Simulation summary

formula & space group & system & method & threshold energy for strong absorption (10 per micrometer) [eV] & reflectance R at λ = 589 nm [%] & 589 nm refractive index & imaginary refractive index (589 nm) & 193 nm refractive index & imaginary refractive index (193 nm) \\
\hline
GaVO4 & #13 & constrained to the GaTaO4 lattice & RS-DDH & 2.993 & 22.70 & 2.820 & 0.000 & 2.025 & 1.268 \\